PBEsol run on CdHfF6 (P4/mmm), -0.75% biaxial strain in the (001) plane finished: E_strained − E_unstrained = 1.934 meV per atom, ⟨σ_∥⟩ (tension positive) = -1.772 GPa
BEEF-vdW run on CrFe2S4 (#8) (remark: doubtful: the cells may be in different spin or electronic states, so their differences needn't come from the stated change) finished: density of electronic states g(E) within roughly 0.2 eV on either side of the Fermi level = 0.971 states/eV per atom
vdW-DF-cx run on Pt7In3 (#12), at 10 GPa finished: density of electronic states g(E) within roughly 0.2 eV on either side of the Fermi level = 0.532 states/eV per atom
SCAN run on Nb2MoO8 (#35) finished: electron effective mass = 1.40 m0
r²SCAN run on MgZrPd2 (#194) finished: density of electronic states g(E) within roughly 0.2 eV on either side of the Fermi level = 0.613 states/eV per atom, isotropic shear modulus μ (Hill approximation) = 38.91 GPa, modulus of elasticity (Hill average) = 106.0 GPa, structural energy difference relative to the Fm-3m form = 43.10 meV per atom, ν_H = 0.362, longitudinal wave velocity of the polycrystalline aggregate = 4.861 km/s
r²SCAN run on Cu2CoSnS4 (Fmm2) finished: computed VBM–CBM gap = 0.2 eV
HSE06 run on LiGaSnSe4 (I-4) finished: mass density = 4.508 g/cc, avg. NN distance r_NN = 2.460 Å, unit-cell edge length a = 5.907 Å, cell parameter along the c axis = 10.79 Å, mean Li-site bond distance (CN = 4) = 2.582 Å
PBEsol run on Ga7Sb3As4 (#160) finished: ΔE_f = -0.2 eV/atom